{"compound": "hydroxylated anatase-phase TiO₂(001), 4.7 terminal OH per nm², after adsorbing 0.8 HF per nm²", "system": "1.28 nm² slab cell", "method": "r²SCAN+rVV10", "remark": "a rebuilt layer, which a real surface needn't reach; from a provisional projection", "ICOHP(F-Ti), mean for added F bonded to 1 Ti [eV]": -5.27, "mean fluorine–titanium bond order (ICOBI) for added fluorine bound to 1 Ti": 0.72}